MS2 gives minium (lead(II,IV) oxide) a cell parameter a of 8.844 angstrom and a lattice constant c of 6.648 angstrom. Measurements on it find a = 8.815, c = 6.563 Å (tetragonal).
DFT-PBEsol predicts that Ca2Fe2O5 in Pnma (remark: in its own antiferromagnetic order) has a magnetic moment per atom of 0.00 μB per atom.
r2SCAN+U, Reuss's bound, as under hydrostatic pressure predicts that delafossite cuprous chromite has a bulk modulus B0 of 161 GPa. When it is measured, the bulk modulus is 156 GPa (delafossite, rhombohedral, powder, high-pressure XRD).
r2SCANh predicts that BaNd2Ti3O10 in P21/m, No. 11 (remark: it relaxed far from the starting structure) has a high-frequency dielectric constant of 4.60.